Calculated properties

compound  space group  case  theory  remark  result
RuAl(110) + 8.0 F/nm² (adsorbed on the bare surface)  -  1.00 nm² surface cell  r²SCAN+rVV10  a rebuilt layer, which a real surface needn't reach; r2SCAN+rVV10's magnetism here may be an artefact; this method missed its lab check on level shifts  WF 4.42 eV; shift in work function (ΔΦ) caused by the surface modification -0.41 eV
adlayer of RuCp on Ru(10-15)  -  surface cell area 1.35 nm²  rev-vdW-DF2  a forced packing, past saturation  work function Φ at 5.2 nm⁻² 4.04 eV; layer-averaged Bader charge of the adsorbates at a surface density of 5.2 nm⁻² -0.10 e
MoSi2  #139  unsupported (101) film with a thickness of 1.78 nm, made, 18 atomic layers, Si termination top and bottom, bulk-truncated d_12(Si–Mo) = 0.99 Å  RPBE on rescaled r²SCAN geometries  this method missed its lab check on elements' work functions  Φ 4.89 eV
adlayer of Cp on Ru/Si-terminated CsCl-type RuSi(110)  -  surface cell area 1.7 nm²  rev-vdW-DF2  -  work function Φ at 4.1 nm⁻² 4.09 eV; layer-averaged Bader charge of the adsorbates at a surface density of 4.1 nm⁻² -0.61 e; work function Φ at 4.7 nm⁻² 4.42 eV; layer-averaged Bader charge of the adsorbates at a surface density of 4.7 nm⁻² -0.44 e
an adlayer of atomic H on Si-terminated IrSi(011) (axes b < a < c)  -  1.57 nm² cell  rev-vdW-DF2  the thin slab's top layer has slid  work function Φ at 15.3 nm⁻² 4.94 eV; layer-averaged Bader charge of the adsorbates at a surface density of 15.3 nm⁻² -0.26 e
adsorbed NH3 on the (110) surface of tungsten  -  surface cell area 1.14 nm²  rev-vdW-DF2  -  work function Φ at 7.0 nm⁻² 2.44 eV; layer-averaged Bader charge of the adsorbates at a surface density of 7.0 nm⁻² -0.10 e
H-covered Ni(100) at a coverage of 1.0 H atoms/nm², starting from the clean surface  -  0.96 nm² surface cell  rev-vdW-DF2//r²SCAN+rVV10  r2SCAN+rVV10 missed its lab check on level shifts  WF 5.21 eV; shift in work function (ΔΦ) caused by the surface modification 0.01 eV
an adlayer of atomic Cu on Cu(111)  -  0.9 nm² cell  rev-vdW-DF2  lies above a mixture of thinner and denser layers in rev-vdW-DF2  work function Φ at 20.0 nm⁻² 5.11 eV; layer-averaged Bader charge of the adsorbates at a surface density of 20.0 nm⁻² -0.02 e
Rh(211) with an adlayer of C atoms  -  surface cell area 1.07 nm²  rev-vdW-DF2  the surface itself rearranges  work function Φ at 11.2 nm⁻² 5.42 eV; layer-averaged Bader charge of the adsorbates at a surface density of 11.2 nm⁻² -0.48 e; work function Φ at 13.1 nm⁻² 5.50 eV; layer-averaged Bader charge of the adsorbates at a surface density of 13.1 nm⁻² -0.47 e
NiSi  Pnma  free-standing 3 nm thick (010) film, 18 atomic layers  RPBE on rescaled r²SCAN geometries  this method missed its lab check on elements' work functions  Φ 4.65 eV
CO-covered Si-terminated MnP-type RhSi(011) (cell setting b < a < c)  -  surface cell area 1.58 nm²  rev-vdW-DF2  -  work function Φ at 0.6 nm⁻² 4.96 eV; layer-averaged Bader charge of the adsorbates at a surface density of 0.6 nm⁻² -0.22 e; work function Φ at 2.5 nm⁻² 5.11 eV; layer-averaged Bader charge of the adsorbates at a surface density of 2.5 nm⁻² -0.16 e; work function Φ at 5.1 nm⁻² 5.28 eV; layer-averaged Bader charge of the adsorbates at a surface density of 5.1 nm⁻² -0.16 e
adlayer of TiCp on N/Ti-terminated TiN(100)  -  surface cell area 1.34 nm²  rev-vdW-DF2  at best metastable in rev-vdW-DF2  work function Φ at 3.0 nm⁻² 3.36 eV; work function Φ at 4.5 nm⁻² 3.48 eV; layer-averaged Bader charge of the adsorbates at a surface density of 4.5 nm⁻² 0.22 e
Ta  #229  unsupported (111) film with a thickness of 0.67 nm, made, 7 monolayers  RPBE on rescaled r²SCAN geometries  this method missed its lab check on elements' work functions  Φ 3.62 eV
Co grown pseudomorphically on Ir(100)  -  2 ML coverage  r²SCAN+rVV10  -  electron work function 4.11 eV; minimum first-layer–substrate Ir distance 2.62 Å; first-layer Bader charge per atom 0.17 e; magnitude of the topmost atomic layer's Hirshfeld magnetic moment per atom (spin only) 2.09 Bohr magnetons; surface d-band center vs. E_F, top layer -1.88 eV
Co grown pseudomorphically on Fe(110)  -  coverage of 1 monolayer  r²SCAN+rVV10  -  electron work function 4.72 eV; minimum first-layer–substrate Fe distance 2.38 Å; first-layer Bader charge per atom -0.10 e; magnitude of the topmost atomic layer's Hirshfeld magnetic moment per atom (spin only) 1.95 Bohr magnetons; surface d-band center vs. E_F, top layer -1.81 eV
an adlayer of atomic Cl on Si-terminated NbSi2(10-12)  -  1.53 nm² cell  rev-vdW-DF2  the surface itself rearranges  work function Φ at 6.5 nm⁻² 5.18 eV; layer-averaged Bader charge of the adsorbates at a surface density of 6.5 nm⁻² -0.70 e; work function Φ at 7.8 nm⁻² 5.55 eV; layer-averaged Bader charge of the adsorbates at a surface density of 7.8 nm⁻² -0.67 e; work function Φ at 9.1 nm⁻² 5.21 eV; layer-averaged Bader charge of the adsorbates at a surface density of 9.1 nm⁻² -0.68 e